Simulation summary

silver fluorosulfate [C2/m] | r²SCAN+rVV10 shifted to the HSE06 gap | refractive index at long wavelengths 1.64 | electronic permittivity 2.68 | refractive index at 589 nm 1.65 | birefringence at long wavelengths 0.057 | birefringence at 589 nm 0.059 | Abbe number 67
CdAt₂ [R-3m] | r²SCAN+rVV10 shifted to the HSE06 gap | calculated onset above band gap 0.27 eV | onset of direct absorption at 10 per μm 3.33 eV | direct absorption at 589 nm 0.00 per μm | efficiency of an ideal solar cell 0.5 μm thick by direct absorption 12.7 %
ScIrZn2 [Pmmn] | DFT (r2SCAN) | colour CIELAB (L*) 77 | colour CIELAB (a*) -3 | colour CIELAB (b*) -2 | colour CIELAB (C*) 3
ordered NbW₀.₅Mo₀.₅ [F-43m] | DFT (r2SCAN) | interband ε2 (0.5 eV) 43 | interband ε2 (0.75 eV) 35 | interband ε2 (1 eV) 27 | interband ε2 (1.25 eV) 21 | interband ε2 (1.5 eV) 26 | interband ε2 (2 eV) 24
KCaCuCl₄ [P2₁/m] | r²SCAN+rVV10 | energy above hull 44 meV/atom | cohesive energy 3.81 eV/atom | density 2.78 g/cm³
Ba₂AuZn₆Ga [C2/m] | DFT (r2SCAN) | quadrupole coupling size (Ga) 7.44 MHz | highest NQR line (Ga) 4.23 MHz
Li₂AgPbCl₆ [C2/c] | r²SCAN+rVV10 | mean Bader basin volume (Li) 3.6 Å³ | mean Bader basin volume (Ag) 18.8 Å³ | mean Bader basin volume (Pb) 22.7 Å³ | mean Bader basin volume (Cl) 30.3 Å³
Cr5Ir [Cmmm] | DFT (r2SCAN) | colour CIELAB (L*) 77 | colour CIELAB (a*) 2 | colour CIELAB (b*) 1 | colour CIELAB (C*) 3